First-principles data

With r2SCAN+rVV10 on r2SCAN geometries, we obtain for (100) cleavage with H occupying interstitial sites on the fracture plane in TiN (titanium(III) nitride) [#225] (2.79 H per nm² or 1 per 4 primitive cells of the plane, neutral cell, cut between atomic planes 2.12 Å apart, with Ti and N outermost on both sides) (remark: not checked against measurements) a segregation energy per H atom from the bulk to the relaxed fracture surface (negative for an embrittler) of -2.22 eV, a relaxed (W_sep − W_sep,pure)/W_sep,pure of -27.8 % and an energy per unit cross-sectional area to cleave into two relaxed surfaces of 2.58 J/m^2.